DFT results

Calculations on the reaction Ru(tmm)(CO)3 → Ru(tmm)(CO)2* + CO (Ru(tmm)(CO)3 = tricarbonyl(trimethylenemethane)ruthenium) at a full inhibitor layer of butanethiol (bound by BuSH + NH2* → C4H9S* + NH3; 3.4 per nm²) on NH2- and H-passivated Si(100)-(2×1) with one of each on every dimer and the NH2 groups lined up on a single side of the row (1.18 nm² cell) with r²SCAN+rVV10 (remark: not checked against measurements; a higher saddle may lie on the way) yield a transition-state energy (relative to the separated reactants) of 2.00 eV, an activation barrier (from the adsorbed state) of 2.47 eV and a shift of the transition-state energy by the inhibitor (inhibited less uninhibited surface, each at its best site) of 0.79 eV. With HSE06-D3(BJ)//r²SCAN+rVV10, we obtain for the reaction O-H* + Hf(NMe2)4 → O-Hf(NMe2)3* + HNMe2 (Hf(NMe2)4 = tetrakis(dimethylamido)hafnium) at a full inhibitor layer of HCOOH (bound by HCOOH + OH* → CHO2* + H2O; 6.7 per nm²), less one molecule per cell, on amorphous HfO2 with 6.7 OH per nm² (1.19 nm² cell) (remark: not checked against measurements; a lower path may exist; an unconfirmed saddle; one patch of a glass that a learned potential made; other bonds change too; the inhibitors move aside, over an unknown barrier) a transition-state energy (relative to the separated reactants) of -1.00 eV and an activation barrier (from the adsorbed state) of 0.29 eV.